According to HSE06, the yttrium titanium aluminum carbide Y2TiAlC [P4/mmm, no. 123] (remark: doubtful: it includes the strain energy of another functional's geometry) has a mixing enthalpy with respect to Pm-3m Y3AlC and Pm-3m Ti3AlC of 119.1 meV/atom.